Computed values

r²SCAN predicts that V_Ni-V_Si divacancy in Ni₂Si [Pnma] (remark: this method missed its lab check on diffusion in compounds) has an E_f,eff (300 °C, stoichiometric composition) of 1.77 eV.

RPBE gives the W vacancy on Si-terminated W5Si3-type W5Si3(100) (ideal cut, lowest-energy termination) (remark: not checked against measurements; uses lower magnetic states in which it wasn't relaxed) an effective formation energy with chemical potentials set by the stoichiometric bulk crystal at 300 °C of 0.45 eV.

RPBE predicts that Si adatom on B20 RhSi(100) (Rh/Si-terminated) (bulk-truncated surface, most stable termination) (remark: not checked against measurements) has an effective formation energy with chemical potentials set by the stoichiometric bulk crystal at 300 °C of 1.08 eV.

r²SCAN gives the Al vacancy on Al-terminated L12 Al3Zr(110) (ideal cut, lowest-energy termination) (remark: not checked against measurements) an effective formation energy with chemical potentials set by the stoichiometric bulk crystal at 300 °C of 0.38 eV.

r²SCAN predicts that the Al vacancy on Al/Y-terminated D019 Al3Y(10-10) (bulk-truncated surface, most stable termination) (remark: not checked against measurements) has an effective formation energy with chemical potentials set by the stoichiometric bulk crystal at 300 °C of 1.25 eV.

r²SCAN predicts that V_Al on Al-terminated C2/m CuAl(110) (ideal bulk cut, most stable termination, unit cell with β = 125°) (remark: not checked against measurements; a lower form of the defect may exist; this ideal face wouldn't be stable in equilibrium) has an effective formation energy with chemical potentials set by the stoichiometric bulk crystal at 300 °C of 0.25 eV.

GGA-PBEsol gives V_Mo-V_Al divacancy in AlMo₃ [Pm3̄n] (remark: the same calculation in r2SCAN missed its lab check on diffusion in compounds) an E_f,eff (300 °C, stoichiometric composition) of 6.45 eV.

GGA-PBEsol predicts that complex of one Cu atom on an Al site and one Al vacancy in Al₃Cu₂ [P3̄m1] (remark: the same calculation in r2SCAN missed its lab check on diffusion in compounds; its lowest form is Cu vacancy plus 2 × Cu on Al's site) has an E_f,eff (300 °C, stoichiometric composition) of 0.24 eV.